Simulation summary

gaseous SbOF2, name: difluorooxoantimony
functional: ωB97X-D3(BJ)
internuclear separation R(Sb–O): 1.950 Å
central atom–ligand distance d(Sb–F): 1.891 Å
angle F-Sb-F: 93 deg
bond angle ∠(F–Sb–O): 97 deg

gaseous Sb(OH)2⁻, singlet, anion of: dihydroxoantimony
functional: ωB97X-D3(BJ)
central atom–ligand distance d(Sb–O): 2.044 Å
angle O-Sb-O: 96 deg